Computed values

Within transition-state theory on ωB97M-V//r²SCAN+rVV10, the reaction O-H* + MoO2Br2 → O-MoO2Br* + HBr on non-crystalline Ta₂O₅ with 4.7 surface OH groups per square nanometer (1.27 nm² surface unit cell, gas-phase pressure of 10 Pa) (remark: r2SCAN+rVV10 missed its lab check on sticking probabilities; a lower path may exist; one patch of a glass that a learned potential made; the slab has a lower form; with estimated vibrations) is found to have a log10 of the reaction probability per collision (250 °C) of 0.0.
The reaction MoCl4* + H2 → MoHCl3* + HCl on amorphous SiO₂ with 4.1 OH/nm², functionalized by O-H* + MoCl₅ → O-MoCl₄* + HCl (1.45 nm² surface unit cell, gas-phase pressure of 10 Pa) was studied in transition-state theory on rev-vdW-DF2//r²SCAN+rVV10 (remark: not checked against measurements; from a constrained structure, not a true saddle; one patch of a glass that a learned potential made; the precursor's own reaction is doubtful; the slab has a lower form; with estimated vibrations), where its log10 of the reaction probability per collision (250 °C) equals -10.5.